{"formula": "Ni1 Si2 Ti1", "sg": "Pmn2_1", "xc": "MACE-MPA-0 (machine-learned potential)", "enthalpy of formation [eV atom⁻¹]": -0.57}
{"formula": "Cd1 Hg2 Te4 Zn1", "sg": "Amm2", "xc": "PET-OMat-S (machine-learned potential)", "enthalpy of formation [eV atom⁻¹]": -0.30}
{"formula": "S1 Se3 Zr8", "sg": "Imm2", "xc": "PET-MAD-S 1.6 (machine-learned potential)", "enthalpy of formation [eV atom⁻¹]": -1.07}
{"formula": "Co4 Mn1", "sg": "I4/m", "xc": "DFT (PBEsol)", "remark": "doubtful", "enthalpy of formation [eV atom⁻¹]": 0.04}
{"formula": "Al1 In1 Mg4 Pt2", "sg": "P-6m2", "xc": "DFT (LDA)", "enthalpy of formation [eV atom⁻¹]": -0.64}
{"formula": "Mo2 S1 Se2 Te1", "sg": "P3m1", "xc": "DFT (r2SCAN)", "remark": "doubtful: it includes the strain energy of another functional's geometry", "enthalpy of formation [eV atom⁻¹]": -0.43}
{"formula": "H1 La1 S1", "sg": "P-6m2", "xc": "PET-OMat-S (machine-learned potential)", "enthalpy of formation [eV atom⁻¹]": -1.58}
{"formula": "Ge1 Ta1 Ti1", "sg": "Fmmm", "xc": "vdW-DF-C09", "remark": "doubtful: it includes the strain energy of another functional's geometry", "enthalpy of formation [eV atom⁻¹]": -0.48}